tetragonal HfIn (100) [P4/mmm, #123] by DFT-r2SCAN => workfunction 4.19 eV
trigonal Zr$_{2}$NbC$_{3}$ (10$\bar{1}$2) [P$\bar{3}$m1, #164] by DFT-r2SCAN => workfunction 3.58 eV
cubic YZr$_{2}$Sn (331) [Fm$\bar{3}$m, #225] by DFT-r2SCAN => workfunction 3.27 eV
orthorhombic NbPt$_{2}$ (013) [Immm, #71] by DFT-r2SCAN => workfunction 4.80 eV
orthorhombic SrPdIn$_{2}$ (112) [Cmcm, #63] by r2SCAN+rVV10 => workfunction 3.61 eV
tetragonal ThIr$_{2}$Si$_{2}$ (101) [P4/nmm, #129] by DFT-r2SCAN => workfunction 3.55 eV
ScAg3 [Pmmn], (100) surface by DFT-r2SCAN => workfunction 4.09 eV
tetragonal Ta$_{3}$Be$_{2}$ (210) [P4/mbm, #127] by DFT-r2SCAN => workfunction 4.50 eV
low-temperature Mn$_{4}$Al$_{11}$ (10$\bar{2}$) by DFT-r2SCAN => workfunction 4.20 eV
monoclinic Ba(O$_{2}$)$_{2}$ (11$\bar{1}$) [C2/c, #15] by r2SCAN+rVV10 => workfunction 5.27 eV
orthorhombic Mn$_{3}$Pd$_{7}$ (151) [Cmmm, #65] by r2SCAN+rVV10 => workfunction 4.77 eV
monoclinic Sc$_{8}$RuAg$_{2}$ (20$\bar{1}$) [C2/m, #12] by DFT-r2SCAN => workfunction 3.43 eV